| Compound | Case | Theory | Remark | Result |
|---|---|---|---|---|
| gas-phase protolysis YCp3 + CH3OH → Y(CH3O)Cp2 + CpH | - | ωB97X-D3(BJ) | - | reaction entropy at 298 K and 1 bar 60.3 J/(mol K); zero-point contribution to the reaction enthalpy -6.6 kJ/mol |
| gas-phase protolytic ligand exchange between IrF6 and (CH3)2NNH2 forming Ir(CH3N(CH3)NH)F5 and HF | - | ωB97X-D3(BJ) | spin-contaminated | reaction entropy at 298 K and 1 bar 3.4 J/(mol K); zero-point contribution to the reaction enthalpy -8.2 kJ/mol |
| the gas-phase ligand exchange MoO2Cl2 + GeH4 → MoH(O)2Cl + GeH3Cl | - | ωB97X-D3(BJ) | - | reaction entropy at 298 K and 1 bar 23.1 J/(mol K); zero-point contribution to the reaction enthalpy 1.2 kJ/mol |
| gas-phase protolysis Pt(MeCp)(CH3)3 + HCOOH → Pt(HCOO)(MeCp)(CH3)2 + CH4 | - | ωB97X-D3(BJ) | - | reaction entropy at 298 K and 1 bar -41.5 J/(mol K) |
| reaction of BBr<sub>3</sub> with H<sub>2</sub>O<sub>2</sub> to form BBr<sub>2</sub>OOH and HBr in the gas phase | - | ωB97X-D3(BJ) | - | reaction entropy at 298 K and 1 bar -6.2 J/(mol K); zero-point contribution to the reaction enthalpy -7.7 kJ/mol |
| the gas-phase ligand exchange SiH(OCH3)3 + SiH4 → SiH2(OCH3)2 + SiH3OCH3 | - | ωB97X-D3(BJ) | - | reaction entropy at 298 K and 1 bar 22.4 J/(mol K); zero-point contribution to the reaction enthalpy 3.4 kJ/mol |
| homogeneous gas reaction Al(C<sub>2</sub>H<sub>5</sub>)<sub>3</sub> + Cl → Al(CH<sub>3</sub>CH)(C<sub>2</sub>H<sub>5</sub>)<sub>2</sub> + HCl (abstraction by Cl) | - | ωB97X-D3(BJ) | - | reaction entropy at 298 K and 1 bar 31.6 J/(mol K); zero-point contribution to the reaction enthalpy -14.9 kJ/mol |
| the gas-phase protolysis RhF6 + CH3SH → Rh(CH3S)F5 + HF | - | ωB97X-D3(BJ) | spin-contaminated; a ground state's spin is unsure; a species has a lower, rearranged form | reaction entropy at 298 K and 1 bar 1.5 J/(mol K); zero-point contribution to the reaction enthalpy -4.1 kJ/mol |
| the gas-phase ligand exchange SnH3(CH3) + SiH4 → SnH4 + SiH3CH3 | - | ωB97X-D3(BJ) | - | reaction entropy at 298 K and 1 bar -4.5 J/(mol K); zero-point contribution to the reaction enthalpy -0.3 kJ/mol |
| reaction of NbCl<sub>5</sub> with HBr to form NbBrCl<sub>4</sub> and HCl in the gas phase | - | ωB97X-D3(BJ) | - | reaction entropy at 298 K and 1 bar 7.6 J/(mol K); zero-point contribution to the reaction enthalpy 0.6 kJ/mol |
| reaction of W(CH<sub>3</sub>O)Cl<sub>4</sub> with CH<sub>3</sub>OH to form W(CH<sub>3</sub>O)<sub>2</sub>Cl<sub>3</sub> and HCl in the gas phase | - | ωB97X-D3(BJ) | - | reaction entropy at 298 K and 1 bar -23.8 J/(mol K); zero-point contribution to the reaction enthalpy -8.8 kJ/mol |
| the gas-phase protolysis AlH(CH3O)(CH3) + CH3OH → AlH(CH3O)2 + CH4 | - | ωB97X-D3(BJ) | - | reaction entropy at 298 K and 1 bar -26.0 J/(mol K); zero-point contribution to the reaction enthalpy 0.8 kJ/mol |
| gas-phase protolysis NbH3Cp2 + HI → NbH2Cp2I + H2 | - | ωB97X-D3(BJ) | - | reaction entropy at 298 K and 1 bar -33.2 J/(mol K); zero-point contribution to the reaction enthalpy -1.4 kJ/mol |
| gas-phase reaction MoH2Cp2 + SiCl(OSiH3)3 → MoHCp2Cl + SiH(OSiH3)3 | second reactant: a molecular model of a chloride; surface modeled: silica | ωB97X-D3(BJ) | - | reaction entropy at 298 K and 1 bar -7.7 J/(mol K); zero-point contribution to the reaction enthalpy 4.6 kJ/mol |
| gas-phase ligand exchange Mo((CH3)3CN)2Cl2 + AlH3 → MoH((CH3)3CN)2Cl + AlH2Cl | - | ωB97X-D3(BJ) | - | reaction entropy at 298 K and 1 bar 22.5 J/(mol K); zero-point contribution to the reaction enthalpy 5.1 kJ/mol |
| reaction of MoO<sub>2</sub>(OH)Cl with H<sub>2</sub>O to form MoO<sub>2</sub>(OH)<sub>2</sub> and HCl in the gas phase | - | ωB97X-D3(BJ) | - | reaction entropy at 298 K and 1 bar -10.6 J/(mol K); zero-point contribution to the reaction enthalpy -7.3 kJ/mol |
| gas-phase reaction LaCp2(tBu) → LaCp2 + tBu | - | PBE0-D3(BJ) | not checked against measurements | reaction entropy at 298 K and 1 bar 219 J/(mol K) |
| vapor-phase conversion of ZrH<sub>2</sub>F<sub>2</sub> and AlH<sub>3</sub> into ZrH<sub>3</sub>F and AlH<sub>2</sub>F by exchange of ligands | - | ωB97X-D3(BJ) | - | reaction entropy at 298 K and 1 bar 7.4 J/(mol K); zero-point contribution to the reaction enthalpy 0.5 kJ/mol |
| vapor-phase conversion of SiH<sub>2</sub>I<sub>2</sub> and SiCl(CH<sub>3</sub>)<sub>3</sub> into SiHClI<sub>2</sub> and SiH(CH<sub>3</sub>)<sub>3</sub> by exchange of ligands | - | ωB97X-D3(BJ) | - | reaction entropy at 298 K and 1 bar 5.4 J/(mol K); zero-point contribution to the reaction enthalpy 0.0 kJ/mol |
| W(OH)3Cl3 + H2O → W(OH)4Cl2 + HCl (gas-phase protonolysis) | - | ωB97X-D3(BJ) | - | reaction entropy at 298 K and 1 bar -3.1 J/(mol K); zero-point contribution to the reaction enthalpy -4.4 kJ/mol |
| the gas-phase protolysis Pt(CH3)3Cp + CH3SH → Pt(CH3S)(CH3)2Cp + CH4 | - | ωB97X-D3(BJ) | - | reaction entropy at 298 K and 1 bar -40.8 J/(mol K); zero-point contribution to the reaction enthalpy 4.1 kJ/mol |
| gas-phase ligand exchange PtH(CH3)2Cp + SiH4 → PtH2(CH3)Cp + SiH3CH3 | - | ωB97X-D3(BJ) | - | reaction entropy at 298 K and 1 bar 8.7 J/(mol K); zero-point contribution to the reaction enthalpy 3.0 kJ/mol |
| reaction of SnCl<sub>3</sub>F with HF to form SnCl<sub>2</sub>F<sub>2</sub> and HCl in the gas phase | - | ωB97X-D3(BJ) | - | reaction entropy at 298 K and 1 bar 7.2 J/(mol K); zero-point contribution to the reaction enthalpy -4.5 kJ/mol |
| gas-phase abstraction Rh(EtCp)(CO)2 + Cl → Rh(cyclo[C(CH2CH2)CHCHCHCH])(CO)2 + HCl | - | ωB97X-D3(BJ) | - | reaction entropy at 298 K and 1 bar 31.4 J/(mol K); zero-point contribution to the reaction enthalpy -22.1 kJ/mol |